crystal  method  remark  result
Sr0.6La0.4O1.2/4H-SiC gate stack  r2SCAN with hybrid band edges  a learned potential made the glass  hole barrier height 1.847 eV
Re3Ru on amorphous Al2O3  r2SCAN with HSE06 band edges  a learned potential made the glass; doubtful  hole injection barrier 4.101 eV